First-principles data

SG4 predicts that a neutral B-on-Pt antisite (12-fold site) in LaPt3B in Pm (30-atom cell) has an electronic DOS in a window of about ±0.4 eV centered on the Fermi energy of 0.311 states/eV per atom.